First-principles data

According to DFT (r2SCAN), an O atom (bonded to 1 In and 2 Ga; 3.02 Å from the defect) at an O vacancy (charge +2; the missing O was bonded to 2 In, 1 Ga and 1 Zn; nearest metals Zn at 2.2 Å, In at 2.5 Å, In at 2.6 Å, Ga at 3.0 Å and Ga at 3.3 Å) in amorphous InGaZnO4 of low density (5.53 g/cm³) (remark: not checked against measurements; a learned potential made the glass; includes a lasting rearrangement of the glass; without the cell's charged background, about 0.2 eV higher per unit of positive charge; with the core hole its sign may differ) has an initial-state O 1s core-level shift (CLS) from the mean O binding energy in the defect-free film of 0.54 eV and an initial-state O 1s core-level shift (CLS) from the same atom's binding energy in the pristine structure of 0.06 eV.